- MnFe₆(100) [C2/m], t_film = 8.7 Å: r²SCAN theoretical band gap 0.00 eV
- PdNi₂(001) [C2/c], t_film = 6.3 Å: vdW-DF work function φ 4.99 eV